Q: What does r2SCAN+rVV10 give for LuMg(110) [Pm-3m]/NiSi(001) [Pnma], lattice match 2?
A: The interface separation energy is 3.23 J/m^2, the shortest nearest-neighbor distance across the interface is 2.56 angstrom and the contact potential difference is -0.753 eV.

Task: estimate the r2SCAN+rVV10 result for InGaO3(11-20) [P63/mmc]/CuGaSe2(101) [I-42d].
Answer: interface separation energy 1.02 J/m^2, shortest nearest-neighbor distance across the interface 1.79 angstrom and interface dipole potential -0.804 eV

Q: What does r2SCAN+rVV10 give for ZrSiS(001) [P4/nmm]/SrRuO3(101) [Pnma]?
A: The interface separation energy is 0.977 J/m^2, the shortest nearest-neighbor distance across the interface is 2.41 angstrom and the contact potential difference is 0.0384 eV.

Q: What does r2SCAN+rVV10 give for KLaO2(10-14) [R-3m]/Al2O3(11-23) [R-3c]?
A: The interface separation energy is 1.95 J/m^2, the shortest nearest-neighbor distance across the interface is 1.75 angstrom and the interface dipole potential is -2.05 eV.

Q: What does r2SCAN+rVV10 give for NaH(100) [Fm-3m]/BiVO4(010) [C2/c]?
A: The interface separation energy is 0.611 J/m^2, the shortest nearest-neighbor distance across the interface is 1.93 angstrom and the interface dipole potential is -1.57 eV.

Task: estimate the r2SCAN+rVV10 result for Pt(111) [Fm-3m]/ZnTe(110) [F-43m], lattice match 2 (remark: this method failed a lab check: work of separation).
Answer: interface separation energy 1.84 J/m^2

Task: estimate the r2SCAN+rVV10 result for P63mc Ru7B3(10-10) on Fm-3m ScS(100).
Answer: interface separation energy 3.01 J/m^2, shortest nearest-neighbor distance across the interface 2.39 angstrom and contact potential difference 1.88 eV

Q: What does r2SCAN+rVV10 give for MoSi2(001) [I4/mmm]/P2O5(100) [Pnma] (remark: this method failed a lab check: work of separation)?
A: The interface separation energy is 0.164 J/m^2.

Q: What does r2SCAN+rVV10 give for Pd4Se(001) [P-421c]/Ru(10-10) [P63/mmc], lattice match 3?
A: The interface separation energy is 4.14 J/m^2, the shortest nearest-neighbor distance across the interface is 2.50 angstrom and the contact potential difference is -0.146 eV.

Q: What does r2SCAN+rVV10 give for TbTe(100) [Fm-3m]/Ti2GaN(0001) [P63/mmc], lattice match 2?
A: The interface separation energy is 2.23 J/m^2, the shortest nearest-neighbor distance across the interface is 2.69 angstrom and the contact potential difference is -1.50 eV.

Q: What does r2SCAN+rVV10 give for F-43m SiC(110) on Fddd InOF(101)?
A: The interface separation energy is 2.81 J/m^2, the shortest nearest-neighbor distance across the interface is 1.66 angstrom and the interface dipole potential is -0.432 eV.

Q: What does r2SCAN+rVV10 give for BaMg2Bi2(10-11) [P-3m1]/CaO(100) [Fm-3m]?
A: The interface separation energy is 0.563 J/m^2, the shortest nearest-neighbor distance across the interface is 2.04 angstrom and the interface dipole potential is 1.38 eV.

Q: What does r2SCAN+rVV10 give for TaO2(110) [P42/mnm]/TaN(100) [Fm-3m]?
A: The interface separation energy is 1.86 J/m^2, the shortest nearest-neighbor distance across the interface is 2.04 angstrom and the contact potential difference is 1.55 eV.

Task: estimate the r2SCAN+rVV10 result for Fm-3m Ag(100) on Fm-3m Li3Sb(100) (remark: this method failed a lab check: work of separation).
Answer: interface separation energy 1.33 J/m^2

Task: estimate the r2SCAN+rVV10 result for P63mc ZnO(11-20) on P21/m HfS3(001).
Answer: interface separation energy 0.392 J/m^2, shortest nearest-neighbor distance across the interface 2.68 angstrom and interface dipole potential 0.821 eV

Q: What does r2SCAN+rVV10 give for TeO2(101) [P41212]/MgTe(10-10) [P63mc], lattice match 2?
A: The interface separation energy is 0.609 J/m^2, the shortest nearest-neighbor distance across the interface is 1.93 angstrom and the interface dipole potential is -1.07 eV.